Computed values

According to PBE, ordered Ba0.5Sr0.5HfO3 (P4/mmm) ((001) in-plane biaxial strain of -0.8%) has a calculated minimum direct band gap of 3.916 eV.
At the GLLB-SC level, ordered W0.25Mo0.75SSe (Pm) shows a calculated minimum direct band gap of 1.530 eV.